* layered hexagonal (held flat) AlN with Mg on 8.33% of the cation sites and Zr on 8.33% of the cation sites, clamped to the wurtzite phase's (0001) plane at +1% biaxial strain, one quasi-random Al40Mg4Zr4N48 cell: DFT (LDA) (remark: not checked against measurements) total energy difference with respect to the wurtzite-phase film 222.9 meV per formula unit
* layered hexagonal (held flat) AlN with Zn on 16.7% of the cation sites and Hf on 16.7% of the cation sites, clamped to the wurtzite phase's (0001) plane at -3% biaxial strain, one quasi-random Al32Zn8Hf8N48 cell: DFT (LDA) (remark: not checked against measurements) total energy difference with respect to the wurtzite-phase film 503.3 meV per formula unit
* ZnO:Ca (8.33 cat%), layered hexagonal structure with the layers fixed flat, clamped to the wurtzite phase's (0001) plane at +1% biaxial strain, one quasi-random Zn44Ca4O48 cell: DFT-r2SCAN (remark: not checked against measurements) total energy difference with respect to the wurtzite-phase film 172.9 meV per formula unit
* AlN, layered hexagonal, buckling suppressed by constraint, cation-site dopants Ca (16.7%) and Ti (16.7%), clamped to the wurtzite phase's (0001) plane at -3% biaxial strain, one quasi-random Al32Ca8Ti8N48 cell: HSE06 on r2SCAN+rVV10 geometries (remark: not checked against measurements) total energy difference with respect to the wurtzite-phase film 540.7 meV per formula unit
* AlN, layered hexagonal, buckling suppressed by constraint, cation-site dopants Zn (8.33%) and Hf (8.33%), clamped to the wurtzite phase's (0001) plane at 0% biaxial strain, one quasi-random Al40Zn4Hf4N48 cell: DFT-PBEsol (remark: not checked against measurements) total energy difference with respect to the wurtzite-phase film 322.6 meV per formula unit
* layered hexagonal (held flat) AlN with Ca on 8.33% of the cation sites and Hf on 8.33% of the cation sites, clamped to the wurtzite phase's (0001) plane at 0% biaxial strain, one quasi-random Al40Ca4Hf4N48 cell: DFT (LDA) (remark: not checked against measurements) total energy difference with respect to the wurtzite-phase film 325.5 meV per formula unit
* GaN, layered hexagonal, buckling suppressed by constraint, cation-site dopants Ca (8.33%) and Hf (8.33%), clamped to the wurtzite phase's (0001) plane at -2% biaxial strain, one quasi-random Ga40Ca4Hf4N48 cell: DFT (LDA) (remark: not checked against measurements) total energy difference with respect to the wurtzite-phase film 540.3 meV per formula unit
* GaN, layered hexagonal, buckling suppressed by constraint, cation-site dopants Ca (16.7%) and Si (16.7%), clamped to the wurtzite phase's (0001) plane at 0% biaxial strain, one quasi-random Ga32Ca8Si8N48 cell: DFT (LDA) (remark: not checked against measurements) total energy difference with respect to the wurtzite-phase film 487.9 meV per formula unit
* ZnO:Cd (25 cat%), layered hexagonal structure with the layers fixed flat, clamped to the wurtzite phase's (0001) plane at +3% biaxial strain, one quasi-random Zn36Cd12O48 cell: DFT-r2SCAN (remark: not checked against measurements) total energy difference with respect to the wurtzite-phase film 104.2 meV per formula unit
* ZnO:Cd (8.33 cat%), layered hexagonal structure with the layers fixed flat, clamped to the wurtzite phase's (0001) plane at +2% biaxial strain, one quasi-random Zn44Cd4O48 cell: DFT-r2SCAN (remark: not checked against measurements) total energy difference with respect to the wurtzite-phase film 150.7 meV per formula unit
* layered hexagonal (held flat) AlN with Zr on 6.25% of the cation sites and compensating vacancies on 2.08% of the cation sites, clamped to the wurtzite phase's (0001) plane at 0% biaxial strain, one quasi-random Al44Zr3N48 cell: DFT-r2SCAN (remark: not checked against measurements) total energy difference with respect to the wurtzite-phase film 333.6 meV per formula unit